crystal	symmetry	system	method	remark	electron affinity [eV]	lab value
MgTaNbO₆	P-42₁m	(100) face, 4.7 Å film	PBEsol	-	4.9	-
3R-MoS2	R3m	sheet, 4 layers	LDA	doubtful	4.5	MoS2 (P63/mmc): electron affinity = 4 eV
HfZrS₄	P2/m	2D sheet, 1 layer	r2SCAN+D3(BJ)-ATM	-	5.2	-
GeSiO₄	Cc	(010) face, 13.3 Å film	PBE	-	4.8	-